Simulation summary

LDA gives ordered Hf0.2Ti0.8Se2 [P-3m1] (-3.6% biaxial strain in the (0001) plane) a N(E) within ~0.4 eV of E_F of 0.338 states/eV per atom.
revPBE+D3 gives MgZn2SeTe2 [P3m1] (remark: without LO-TO splitting) a highest-frequency Γ mode without LO–TO splitting of 325 cm^-1.